Simulation summary

PBEsol predicts that Ba3 Fe1 O8 Ru1 (R3m) (remark: doubtful: the cell and its end members may not have kept one structure) has an energy of mixing from Ba3Fe2O8 and Ba3Ru2O8 in the R-3m structure of -5.506 meV/atom.